Ca$_{5}$CuIn$_{4}$ in P4/mmm
functional: r2SCAN meta-GGA
interband ε2 (0.5 eV): 46
interband ε2 (0.75 eV): 21
interband ε2 (1 eV): 13
interband ε2 (1.25 eV): 13
interband ε2 (1.5 eV): 14
interband ε2 (2 eV): 9.7

CeGaTe2 in P21/m
functional: r2SCAN+rVV10
electron density of states mass: 4.8 m_e
effective density of conduction states at 300 K: 2.7e+20 per cm³
distance to the next conduction band of its spin: 0.01 eV
hole mass: 20 m_e
hole density of states mass: 11 m_e
effective density of valence states at 300 K: 9.3e+20 per cm³

Ag3SeS in C2/m
functional: r2SCAN meta-GGA
nearest neighbours (Ag–S): 2.42 Å
nearest neighbours (Ag–Se): 2.59 Å

Ti$_{4}$NiAu in P4/mmm
functional: r2SCAN meta-GGA
formation energy: -0.33 eV per atom

Ca$_{6}$Mg$_{2}$N in Fm$\bar{3}$m
functional: r2SCAN meta-GGA
nearest neighbours (Ca–N): 2.43 Å
nearest neighbours (Ca–Mg): 3.65 Å

C$_{12}$H$_{11}$IN$_{2}$O in P$\bar{1}$
functional: HSE06 hybrid DFT
calculated least direct gap: 4.04 eV
calculated band gap with spin-orbit coupling: 3.94 eV
calculated least direct gap with spin-orbit coupling: 4.04 eV

tetragonal barium bismuth titanate
functional: r2SCAN meta-GGA
hydrostatic bulk modulus: 144 GPa

AcCuZnP$_{2}$ in P3m1
functional: r2SCAN meta-GGA
electrons per atom (filled shells, Ac 6d): 2.2
electrons per atom (filled shells, Ac 5f): 0.5
band centre from the valence band top (filled shells, Ac 5f): -3.52 eV
electrons per atom (filled shells, Cu 3d): 9.7
band centre from the valence band top (filled shells, Cu 3d): -2.77 eV
electrons per atom (filled shells, Zn 3d): 10